| crystal | symmetry | theory | remark | formation energy [eV per atom] |
|---|---|---|---|---|
| tetragonal Ca₂ZnWO₆ | I4/m, #87 | PBEsol | - | -2.50 |
| monoclinic VMo₂ | C2/m, #12 | RPA@r²SCAN | - | -0.12 |
| dolomite-type Cd₀.₅Mg₀.₅CO₃ | - | r2SCAN | - | -1.89 |
| monoclinic Sr₄CdCuP₂As₂ | Pm, #6 | PBEsol | - | -0.80 |
| Ti3Zn2Ge | P4/mmm | r2SCAN | - | -0.31 |
| monoclinic Mg₂BeHgZn₂Te₆ | C2, #5 | HSE06 | - | -0.66 |
| tetragonal MgLaCuGa₂ | I4̄m2, #119 | SOGGA11 | - | -0.47 |
| Mg4AuAl | I422 | PBEsol | - | -0.24 |
| Ti4ZrC4 | I4/m | MACE-MPA-0 (machine-learned potential) | - | -0.83 |
| Al3GaS4Te2 | Cm | PBEsol | - | -0.79 |
| orthorhombic TiMoTe₄ | Pmmn, #59 | r2SCAN | doubtful: it includes the strain energy of another functional's geometry | -0.45 |
| cubic RuRh₂In | Fm3̄m, #225 | BLYP | doubtful: it includes the strain energy of another functional's geometry | 0.20 |
| triclinic AgInSnTeSe₃ | P1, #1 | PBEsol | - | -0.30 |
| monoclinic YGaSi₂O₇ | C2, #5 | LDA | - | -3.15 |
| cubic LaSrMg₄ | F4̄3m, #216 | PBEsol | - | -0.09 |
| HfZrPb | P4/nmm | HSE06 | - | -0.21 |
| rhombohedral NaAgBr₂ | R3̄m, #166 | TM | - | -1.06 |
| orthorhombic Ba₄SeSH₄ | Cmmm, #65 | PET-OMat-S+D3(BJ) (machine-learned potential) | - | -1.16 |
| KTl3F4 | Pm | PBEsol+D3 | - | -2.15 |
| trigonal indium thiobromide (InSBr) | P3m1, #156 | rev-vdW-DF2 | - | -0.86 |
| trigonal HfNbSe₂Te₂ | P3̄m1, #164 | r²SCAN+D3(BJ) | - | -0.89 |
| rhombohedral ordered In₀.₂₅Al₀.₇₅P₀.₂₅Sb₀.₇₅ | R3m, #160 | LDA | doubtful: it includes the strain energy of another functional's geometry | -0.18 |
| tetragonal W₂SO₅ | P4mm, #99 | r2SCAN | - | -1.93 |
| orthorhombic BaAg₂SnTe₄ | I222, #23 | optB88-vdW | - | -0.58 |